First-principles data

Q: What does LAK on r2SCAN geometries give for an In atom (bonded to 5 O at 2.05 to 2.39 Å) in amorphous phase of InGaZnO$_{4}$ (270 K/ps quench) (no defects, quench #2) (remark: such values missed their lab check, which had only other elements; a learned potential made the glass)?
A: The quadrupole coupling C_Q of ¹¹⁵In is -248 MHz.